When tetragonal Br4 Cu1 Ga1 (I-4, #82) is calculated with HSE06, the calculated band-gap energy is 3.4 eV.
We ran HSE06 on Cu2SiSe3 (Imm2) and found that its calculated band-gap energy is 0.6 eV.
When cubic GdNiSb is calculated with r²SCAN, the calculated band-gap energy is 0.5 eV.
We ran HSE06 on cubic C3 La4 (I-43d, #220) and found that its calculated band-gap energy is 0.7 eV.
We ran r2SCAN+rVV10 on cubic As1 Cs3 (Im-3, #204) and found that its calculated band-gap energy is 0.0 eV.
We ran an optimally tuned hybrid with spin-orbit coupling on triclinic O7 Pb1 S2 (P-1, #2) and found that its calculated band-gap energy is 7.4 eV.
When monoclinic Au1 Bi2 Cl3 S2 (C2/m, #12) is calculated with vdW-DF3-opt2, the calculated band-gap energy is 1.0 eV.
When rhombohedral Cl2 Ti1 (R-3m, #166) is calculated with HSE06+D3, the calculated band-gap energy is 2.4 eV.
We ran r²SCAN on Ag3BO3-II (R-3c, #167) and found that its calculated band-gap energy is 1.4 eV.
When BaCl2·2H2O (C2/c) is calculated with HSE06, the calculated band-gap energy is 6.7 eV.
When orthorhombic K2 Li1 Sb2 Sc1 (Ibam, #72) is calculated with HSE06, the calculated band-gap energy is 1.5 eV.
When Na2LiBN2 (P42/mnm) is calculated with r²SCAN, the calculated band-gap energy is 1.7 eV.